PtNi3Ge2Si2 (Pm) / r²SCAN / mean bond length between the Pt site and its 10 nearest neighbours 2.611 angstrom
platinum palladium germanide PtPd3Ge4 (Pm) / r²SCAN / mean bond length between the Pt site and its 10 nearest neighbours 2.741 angstrom